crystal	case	theory	remark	C 1s BE (vs. E_vac of the adsorbate-free surface, one-point calibration to experiment) [eV]
amorphous SiO₂ with a surface Si-CH₃ density of 4.1 nm⁻²	C atom (in a molecule with no bond to the surface; bonded to 2 H, C and Si) of intact adsorbed Si(nPr)(OMe)3, coverage 0.69 per nm²	HSE06 ΔSCF on r2SCAN+rVV10 geometries	its lab check passed, but had no case like this; one small patch, and a learned potential made the glass	289.09